## rock-salt scandium mononitride, Ca incorporated on the Sc sublattice, 1-in-27 replacement
GGA-PBEsol results
substitution energy E_sub: 3.5 eV

## alpha2-trititanium aluminide, Y incorporated on the Ti sublattice, 1-in-18 replacement
PET-OMAD-S+D3(BJ) (machine-learned potential) results
substitution energy E_sub: 1.1 eV

## HfTaS2Se2 (P3m1), Cl substituting for S (next to 3 Hf), 1 in 8
HSE06+D3(BJ) results
remark: doubtful: it includes the strain energy of another functional's geometry
substitution energy E_sub: 0.3 eV

## rhombohedral In4SSe3 (R3m, rhombohedral), Pb incorporated on the In sublattice (site 1 of 4), 1-in-16 replacement
HSE06+D3(BJ) results
remark: doubtful: it includes the strain energy of another functional's geometry
substitution energy E_sub: 1.7 eV

## rhombohedral InNY2 (R-3m, rhombohedral), C incorporated on the N sublattice, 1-in-7 replacement
OFR2 results
remark: doubtful: it includes the strain energy of another functional's geometry
substitution energy E_sub: 2.5 eV

## orthorhombic Br3FPdTl2 (Amm2, orthorhombic), S incorporated on the Br sublattice (site 1 of 2), 1-in-12 replacement
r2SCAN+rVV10 results
substitution energy E_sub: 1.7 eV

## monoclinic KNa2O3PS (Cm, monoclinic), Se incorporated on the S sublattice, 1-in-4 replacement
HSE06 hybrid DFT results
substitution energy E_sub: 0.4 eV

## FeSn2 (Fmmm), Be substituting for Sn (site 1 of 2), 1 in 24
r2SCAN meta-GGA results
substitution energy E_sub: 0.9 eV

## β-niobium subcarbide (P-31m, trigonal), Sr incorporated on the Nb sublattice, 1-in-18 replacement
r2SCAN+SOC results
substitution energy E_sub: 4.8 eV

## CaAuAs (P31m), Si substituting for As (next to 3 Au and 6 Ca), 1 in 9
SOGGA results
substitution energy E_sub: 0.7 eV

## rhombohedral Cl12Sc7 (R-3, rhombohedral), Y incorporated on the Sc sublattice (6-fold site), 1-in-14 replacement
r2SCAN meta-GGA results
substitution energy E_sub: -0.2 eV

## tetragonal CoGa5 (I4/mcm, tetragonal), Al incorporated on the Ga sublattice (2-fold site), 1-in-20 replacement
r2SCAN meta-GGA results
substitution energy E_sub: -0.2 eV

## Ba2AgZn3 (Fmmm), Au substituting for Ag, 1 in 4
GGA-PBEsol results
substitution energy E_sub: -0.9 eV

## BaSbSe2F (P21/c), Rb substituting for Ba, 1 in 8
rVV10 results
substitution energy E_sub: 3.6 eV

## cubic Cu4HfIr (F-43m, cubic), Co incorporated on the Ir sublattice, 1-in-4 replacement
r2SCAN meta-GGA results
substitution energy E_sub: 1.2 eV

## orthorhombic AuBiCs2 (Cmcm, orthorhombic), Te incorporated on the Bi sublattice, 1-in-8 replacement
r2SCAN+rVV10 results
substitution energy E_sub: -0.4 eV